DFT results

XeF4 (I4/m), P = 2 GPa
functional: rVV10
lowest optical phonon at the zone centre (negative if imaginary): 166.8 cm⁻¹